Crystal	Symmetry	Method	Result
Th2N2Te	I4/mmm	r2SCAN shifted to the HSE06 gap	refractive index at 589 nm (across c) 3.21; refractive index at 589 nm (along c) 2.94
PdLaKO3	C2/m, no. 12	r2SCAN	bulk over shear modulus 1.83; longitudinal sound speed 4.86 km/s; transverse sound speed 2.73 km/s; mean sound speed 3.04 km/s; Debye temperature 359 K; minimum lattice thermal conductivity 0.90 W/(m K)
Pt2ZrMgSb2	I-42d, no. 122	r2SCAN shifted to the HSE06 gap	refractive index at 589 nm (across c) 4.89; refractive index at 589 nm (along c) 4.87
TbSeO3Cl	Pnma, no. 62	r2SCAN	mean Bader basin volume (Tb) 14.2 Å³; mean Bader basin volume (Se) 16.6 Å³; mean Bader basin volume (Cl) 33.7 Å³; mean Bader basin volume (O) 16.0 Å³